First-principles data

* In2GaAlP4 [Pmm2]: DFT-PBE volume 23 Å³ per atom
* Li2NbO6Ta [R-3, No. 148], (11-20)-oriented surface, 7.7 Å thick film: HSE06@PBE ionization potential 8.1 eV
* B1 sodium fluoride: HSE06@PBE computed smallest direct gap 8.738 eV [observed: band gap 11.5 eV]
* chromium niobate (CrNbO4) [I-4m2, No. 119], (100)-oriented surface, 7.7 Å thick film: DFT-PBEsol surface energy 0.8 J/m²
* NaCdSb [Pnma], (010) surface, 7.1 Å film: MACE-MPA-0 (machine-learned potential) surface energy 0.4 J/m²
* SbScSeTe2 [R3m, No. 160], two-dimensional structure, 1 monolayer: PBE+D3(BJ) cleavage energy 0.6 J/m²
* NbWS4 [P-6m2], neutral Nb vacancy, 24-atom cell, from the pure elements: MS2 (remark: doubtful: it includes the strain energy of another functional's geometry) formation energy 5.7 eV
* Al4CuPt [I422, No. 97], In_Al, 1 in every 16 substituted: DFT-PBEsol density of states within about 0.4 eV of the Fermi level 0.373 states/eV per atom